DFT results

Sr2LaNbO6 in Fm-3m by GGA-PBEsol → structural energy difference relative to the R-3 form 133.0 meV/atom
LiNbO3-type ZnGeO3 by LDA → structural energy difference relative to the R-3 form 53.69 meV/atom